{"formula": "clean Si0.5Ge0.5(100) p(2x2) slab with tilted dimers", "case": "one impact of a neutral 50 eV Ar atom, normal incidence (polar angle 0°), aim point 0.1 Å from the centre of the widest inter-atomic gap at the top, impact parameters 0.51 Å to Ge 2.9 Å below the top and 1.52 Å to Ge 4.3 Å below the top, slab temperature 0 K", "xc": "r2SCAN molecular dynamics", "remark": "the slab is thin for this impact; one trajectory, not a mean", "end-of-run kinetic energy of the non-escaping atoms at t = 416 fs [eV]": 4.52, "rise in the system's potential energy when the run ends at 416 fs [eV]": 16.02, "heat carried away to the surrounding material via damping during the entire 416 fs simulation [eV]": 19.92}